Computed values

r2SCAN+rVV10 predicts that filled skutterudite NdFe4P12 has a ΔH_f of -0.58 eV per atom.
r2SCAN gives Co1 O6 Sb2 [P42/mnm, #136] a ΔH_f of -1.52 eV per atom.